## Al3NiY (Pnma), under uniaxial strain of +1.5% in the [010] direction
rVV10 results
DOS near EF (about ±0.4 eV): 0.453 states/eV per atom

## ordered Hf2Ta0.5Nb0.5Se3Te3 (P1)
MS0 results
DOS near EF (about ±0.4 eV): 0.409 states/eV per atom

## Pt7V6 (R-3m)
optB86b-vdW+SOC results
DOS near EF (about ±0.4 eV): 1.036 states/eV per atom
max. atomic spin moment ms: 1.851 μB
highest atom-resolved orbital moment mL in absolute value: 0.077 μB

## Nb3O8V (Pmmm)
LDA results
DOS near EF (about ±0.4 eV): 0.534 states/eV per atom
spin polarisation in the vicinity of the Fermi level: 39.36 %
max. atomic spin moment ms: 1.812 μB